triclinic Ge2BiSbTe5 (P1, no. 1), P1 ordered phase, 33% dissimilar pairs | LAK (remark: doubtful: it includes the strain energy of another functional's geometry) | formation energy 0.01 eV/atom
orthorhombic ZrTaC2 (Pmmm, no. 47) | DFT (PBEsol) | formation energy 0.13 eV/atom
trigonal Ni5Pd (P-3m1, no. 164) | DFT (PBEsol) | formation energy 0.09 eV/atom
monoclinic ordered Sb2S1.5Te1.5 (C2/m, no. 12) | r2SCAN+D3(BJ) (remark: doubtful: it includes the strain energy of another functional's geometry) | formation energy -0.17 eV/atom
ordered Hf0.5Zr0.5S0.75Se1.25, freestanding sheet | DFT (PBE) (remark: doubtful: it includes the strain energy of another functional's geometry) | formation energy -1.43 eV/atom
hexagonal TmLa (P-6m2, no. 187) | MACE-MPA-0 (machine-learned potential) | formation energy 0.05 eV/atom
In5GaAl2N6Sb2 (Pm) | DFT-LDA (remark: doubtful: it includes the strain energy of another functional's geometry) | formation energy -0.46 eV/atom
tetragonal PbSnO3 (I4/m, no. 87) | DFT (PBE) | formation energy -1.25 eV/atom
rhombohedral Pb2Si3C3Sn2 (R3m, no. 160) | PET-OMat-S (machine-learned potential) (remark: doubtful: it includes the strain energy of another functional's geometry) | formation energy 0.39 eV/atom
tetragonal MgGeO2 (P4mm, no. 99) | DFT-LDA | formation energy -1.99 eV/atom
orthorhombic ordered Hf0.75Ti0.25O2 (Amm2, no. 38) | SCAN (remark: doubtful: it includes the strain energy of another functional's geometry) | formation energy -3.71 eV/atom
monoclinic AuCu5Sn6 (C2/m, no. 12) | BLYP (remark: doubtful: it includes the strain energy of another functional's geometry) | formation energy 0.16 eV/atom
tetragonal Ta2O5 (I4/mmm, no. 139) | DFT-LDA (remark: doubtful: it includes the strain energy of another functional's geometry) | formation energy -2.97 eV/atom; vs experimental value: Ta2O5 (phase not stated): formation enthalpy = -488.8 kcal/mol, or -3.028 eV/atom (298 K, combustion calorimetry)
Al8P7As (R3) | r2SCAN+D3(BJ) (remark: doubtful: it includes the strain energy of another functional's geometry) | formation energy -0.53 eV/atom
rhombohedral ordered GeS0.5Se0.5 (R-3m, no. 166) | LAK (remark: doubtful: it includes the strain energy of another functional's geometry) | formation energy -0.04 eV/atom
tetragonal ordered CsPbCl1.5I1.5 (P-4m2, no. 115) | DFT (PBE) | formation energy -1.31 eV/atom
hexagonal Mo3SnS8 (P-6m2, no. 187) | PET-OMAD-S (machine-learned potential) (remark: doubtful: it includes the strain energy of another functional's geometry) | formation energy -0.69 eV/atom
Mn2AlB2 MAB phase | AM05 (remark: doubtful: it includes the strain energy of another functional's geometry) | formation energy -0.56 eV/atom
trigonal PtCuAl2 (P-3m1, no. 164) | PET-OMAD-S (machine-learned potential) | formation energy -0.45 eV/atom
tetragonal La2PbHfO6 (P4/mmm, no. 123) | r2SCAN meta-GGA | formation energy -2.66 eV/atom
rhombohedral ordered Cd0.5Hg0.5Te (R3m, no. 160) | DFT (PBE) | formation energy -0.31 eV/atom
monoclinic TaTi2NiSi4 (Pm, no. 6) | DFT (PBE) | formation energy -0.50 eV/atom
orthorhombic Ag3Sn4 (Amm2, no. 38) | DFT (PBEsol) | formation energy 0.03 eV/atom
tetragonal Ba2AuGaCl8 (P4mm, no. 99) | PBE+D3(BJ) | formation energy -1.62 eV/atom
TiNb (R-3m) | PET-OMAD-S (machine-learned potential) | formation energy 0.17 eV/atom
orthorhombic AgCuSn8 (C222, no. 21) | DFT (PBE) (remark: doubtful: it includes the strain energy of another functional's geometry) | formation energy 0.04 eV/atom
beta-InSe | MACE-MPA-0+D3(BJ) (machine-learned potential) | formation energy -0.51 eV/atom; vs experimental value: InSe (phase not stated): formation enthalpy = -28.2 kcal/mol (298 K, combustion calorimetry)
EuSrTi2O6 (P4/mmm) | MACE-MPA-0 (machine-learned potential) | formation energy -3.29 eV/atom
orthorhombic BiTaN2Cl2 (Cmmm, no. 65) | SevenNet-l3i5 (machine-learned potential) | formation energy -0.54 eV/atom
IrFe2Pt (P4/mmm) | SevenNet-l3i5 (machine-learned potential) | formation energy -0.13 eV/atom
Lu3Pt2CoBi3 (Imm2) | DFT (PBEsol) | formation energy -0.82 eV/atom
tetragonal Ca2TiMoO6 (P4/mmm, no. 123) | DFT (PBE) (remark: doubtful: it includes the strain energy of another functional's geometry) | formation energy -2.72 eV/atom